VNbO4 (space group Cmmm) | PET-OMat-S (machine-learned potential) | volume: 12 Å³/atom
ordered PtGe0.5Si0.5 (space group Pmma), (100)-oriented surface, film 4.9 angstroms in thickness | PBE | work function: 4.9 eV
PtHfSe4, 2D sheet | HSE06 | ionization energy: 5.6 eV
ZnO, thin film exposing the (100) face, ~11 Å thick, outermost Zn replaced by Mg | PBEsol | ionization energy: 5.2 eV
Al2W (space group Cmmm), (100)-oriented surface, film 7.3 angstroms in thickness | PBE | work function: 4.5 eV
GeSiCSn (space group P3m1), (11-20)-oriented surface, film 5.6 angstroms in thickness | PBE | work function: 4.9 eV
AlGaCu2O4 (space group P-3m1) | SevenNet-l3i5 (machine-learned potential) | energy of formation: -1.7 eV/atom
InNaH2O2 (space group C2) | MACE-MPA-0 (machine-learned potential) | volume: 13 Å³/atom
BaB6 (space group Pm-3m), Sr substituting for Ba, 1 in 4 | r2SCAN | substitution energy: -0.1 eV
CdZnAlGa3O8 (space group R3m) | LDA | energy of mixing from CdZnGa4O8 and CdZnAl4O8 in the F-43m structure: 4.223 meV/atom
ordered W0.5Mo0.5Se2 (space group P-6m2), neutral V_Mo center, 24-atom cell, chemical potentials of the pure elements | LDA | defect formation energy: 5.2 eV
vacancy-ordered double perovskite Rb2TeCl6, (111)-oriented surface, film 18.3 angstroms in thickness | HSE06@PBE | ionization energy: 6.6 eV